- gas-phase dissociation NiCp(OH) → NiCp + OH: PBE0-D3(BJ)//ωB97X-D3(BJ) (remark: not checked against measurements) bond dissociation energy at 0 K 4.02 eV
- gas-phase dissociation ZnCl(StBu) → Zn(StBu) + Cl: ωB97M-V//ωB97X-D3(BJ) (remark: not checked against measurements) bond dissociation energy at 0 K 4.53 eV
- gas-phase dissociation SiF3(NHMe) → SiF2(NHMe) + F: CCSD(T)//ωB97X-D3(BJ) (remark: not checked against measurements) bond dissociation energy at 0 K 7.08 eV
- unimolecular gas-phase decomposition of RuH(CO)3 to RuH(CO)2 + CO: B2GP-PLYP-D3(BJ)//ωB97X-D3(BJ) (remark: not checked against measurements) bond dissociation energy at 0 K 1.70 eV
- gas-phase dissociation Hf(EtCp)(NMe2)2 → Hf(EtCp)(NMe2) + NMe2: r2SCAN-D4//ωB97X-D3(BJ) (remark: not checked against measurements) bond dissociation energy at 0 K 3.94 eV
- the gas-phase dissociation Rh(PF3)3 → Rh(PF3)2 + PF3: ωB97M-V//ωB97X-D3(BJ) (remark: not checked against measurements) bond dissociation energy at 0 K 1.28 eV
- the gas-phase dissociation BCl(NMe2) → BCl + NMe2: CCSD(T)//ωB97X-D3(BJ) (remark: not checked against measurements) bond dissociation energy at 0 K 3.57 eV
- the gas-phase dissociation ZrCl3(SMe) → ZrCl3 + SMe: CCSD(T)//ωB97X-D3(BJ) (remark: not checked against measurements) bond dissociation energy at 0 K 3.61 eV
- unimolecular gas-phase decomposition of Pb(OH)4 to Pb(OH)3 + OH: CCSD(T)//ωB97X-D3(BJ) (remark: not checked against measurements) bond dissociation energy at 0 K 2.62 eV
- reaction AlCl3(g) → AlCl2(g) + Cl(g): ωB97M-V//ωB97X-D3(BJ) (remark: not checked against measurements) bond dissociation energy at 0 K 5.01 eV
- reaction POBr(g) → PO(g) + Br(g): r2SCAN-D4//ωB97X-D3(BJ) (remark: not checked against measurements) bond dissociation energy at 0 K 3.23 eV
- reaction Nb(SiH3)Cl4(g) → Nb(SiH3)Cl3(g) + Cl(g): PBE0-D3(BJ)//ωB97X-D3(BJ) (remark: not checked against measurements) bond dissociation energy at 0 K 3.34 eV
- gas-phase dissociation SeMe(NHMe) → Se(NHMe) + CH3: r2SCAN-D4//ωB97X-D3(BJ) (remark: not checked against measurements) bond dissociation energy at 0 K 2.03 eV
- gas-phase dissociation HfCp2F2 → HfCp2F + F: r2SCAN-D4//ωB97X-D3(BJ) (remark: not checked against measurements) bond dissociation energy at 0 K 6.25 eV
- gas-phase dissociation SiMe3(NHMe) → SiMe3 + NHMe: B2GP-PLYP-D3(BJ)//ωB97X-D3(BJ) (remark: not checked against measurements) bond dissociation energy at 0 K 4.31 eV
- unimolecular gas-phase decomposition of Mo(CO)5(OH2) to Mo(CO)5 + H2O: B2GP-PLYP-D3(BJ)//ωB97X-D3(BJ) (remark: not checked against measurements) bond dissociation energy at 0 K 0.83 eV
- gas-phase dissociation Hf(iPr)Cl3 → Hf(iPr)Cl2 + Cl: PBE0-D3(BJ)//ωB97X-D3(BJ) (remark: not checked against measurements) bond dissociation energy at 0 K 5.41 eV
- unimolecular gas-phase decomposition of W(C6H6)(CO)2 to W(CO)2 + C6H6: B2GP-PLYP-D3(BJ)//ωB97X-D3(BJ) (remark: not checked against measurements) bond dissociation energy at 0 K 3.85 eV
- reaction ReBr2(g) → ReBr(g) + Br(g): ωB97M-V//ωB97X-D3(BJ) (remark: not checked against measurements; a ground state's spin is unsure) bond dissociation energy at 0 K 4.03 eV
- the gas-phase dissociation ZnH(SiH3) → Zn(SiH3) + H: r2SCAN-D4//ωB97X-D3(BJ) (remark: not checked against measurements) bond dissociation energy at 0 K 3.16 eV
- reaction LaHCl2(g) → LaCl2(g) + H(g): CCSD(T)//ωB97X-D3(BJ) (remark: not checked against measurements) bond dissociation energy at 0 K 2.90 eV
- the gas-phase dissociation GeCl2(SMe2) → GeCl2 + Me2S: ωB97M-V//ωB97X-D3(BJ) (remark: not checked against measurements) bond dissociation energy at 0 K 0.78 eV
- the gas-phase dissociation COF2 → CF2 + O: ωB97M-V//ωB97X-D3(BJ) (remark: not checked against measurements) bond dissociation energy at 0 K 6.74 eV
- gas-phase dissociation GeCl2(NHMe2) → GeCl(NHMe2) + Cl: ωB97M-V//ωB97X-D3(BJ) (remark: not checked against measurements) bond dissociation energy at 0 K 4.21 eV